First-principles data

* Ru2Si3Ge (Pn-3m): MACE-MPA-0 (machine-learned potential) volume 15.8 Å³/atom
* TiSHCl (R3m), +0.8% biaxial strain in the (0001) plane: DFT-LDA calculated band gap 1.12 eV
* Ge2C3 (Imm2): rev-vdW-DF2 calculated band gap 0.00 eV
* KSrAs (potassium strontium arsenide) (P4/nmm): DFT (PBEsol) (remark: doubtful) mean electronic relative permittivity 6.162, long-wavelength refractive index (mean over directions) 2.482